1. PtPdGe2 (space group Pmn21): r2SCAN meta-GGA electronic DOS in a window of about ±0.2 eV centered on the Fermi energy 0.247 states/eV per atom
2. Ti₂LaBaO₅ (space group P4/mmm, No. 123): WC electronic DOS in a window of about ±0.2 eV centered on the Fermi energy 0.379 states/eV per atom
3. MnFeCo3Ni3 (space group P4mm): GGA-PBEsol electronic DOS in a window of about ±0.2 eV centered on the Fermi energy 1.223 states/eV per atom, spin polarisation in the vicinity of the Fermi level -2.05 %, highest spin magnetic moment among all atomic sites 2.644 μ_B
4. AgNiCo₂ (space group P2₁/m, No. 11): HSE06 hybrid DFT (remark: doubtful: the cell isn't fully relaxed) electronic DOS in a window of about ±0.2 eV centered on the Fermi energy 0.316 states/eV per atom, spin polarisation in the vicinity of the Fermi level -25.92 %, highest spin magnetic moment among all atomic sites 2.087 μ_B
5. CuPdNi2Al2 (space group Amm2): v2-sregTM electronic DOS in a window of about ±0.2 eV centered on the Fermi energy 0.467 states/eV per atom
6. AgNi₄Ca₂Sb₃ (space group P-4m2, No. 115): r2SCAN meta-GGA electronic DOS in a window of about ±0.2 eV centered on the Fermi energy 0.506 states/eV per atom
7. MgAgSc₂ (space group Cmcm, No. 63): OFR2 electronic DOS in a window of about ±0.2 eV centered on the Fermi energy 0.850 states/eV per atom
8. K2BaIrO5 (space group Immm): SG4 electronic DOS in a window of about ±0.2 eV centered on the Fermi energy 0.712 states/eV per atom
9. Nb₃TeSe₅ (space group Cm, No. 8): BEEF-vdW electronic DOS in a window of about ±0.2 eV centered on the Fermi energy 0.416 states/eV per atom
10. FeMnCeGe₂ (space group I-4m2, No. 119): r2SCAN meta-GGA (remark: doubtful: the average over energy may be far from the value at the Fermi level itself, and can even change the other way) electronic DOS in a window of about ±0.2 eV centered on the Fermi energy 1.072 states/eV per atom, spin polarisation in the vicinity of the Fermi level -17.49 %
11. GaAu₂Mg (space group P6₃/mmc, No. 194), +1% (11-20) biaxial strain: GGA-PBEsol electronic DOS in a window of about ±0.2 eV centered on the Fermi energy 0.219 states/eV per atom, strain energy Es 1.399 meV per atom, ⟨σ∥⟩ (tension positive) 1.377 GPa
12. RuTiHf₂ (space group P4/mmm, No. 123), +0.75% (001) biaxial strain: GGA-PBEsol electronic DOS in a window of about ±0.2 eV centered on the Fermi energy 1.357 states/eV per atom, average Fermi velocity 2.877 10⁵ m/s, strain energy Es 1.035 meV per atom, ⟨σ∥⟩ (tension positive) 1.650 GPa
13. Ga₂CuRh₂MnTi₂ (space group P-4m2, No. 115): HSE12+SOC electronic DOS in a window of about ±0.2 eV centered on the Fermi energy 0.221 states/eV per atom
14. SnAl₂BaO₆ (space group P4/mmm, No. 123), in the unit cell of BaTi₂SnO₆: GGA-PBEsol electronic DOS in a window of about ±0.2 eV centered on the Fermi energy 0.421 states/eV per atom
15. Cu₅TiAs (space group P4/mmm, No. 123), in the unit cell of TiNi₅As: GGA-PBEsol electronic DOS in a window of about ±0.2 eV centered on the Fermi energy 0.640 states/eV per atom
16. RuMnGdGe₂ (space group I-4m2, No. 119): GGA-PBEsol electronic DOS in a window of about ±0.2 eV centered on the Fermi energy 0.360 states/eV per atom, spin polarisation in the vicinity of the Fermi level -30.90 %, highest spin magnetic moment among all atomic sites 6.823 μ_B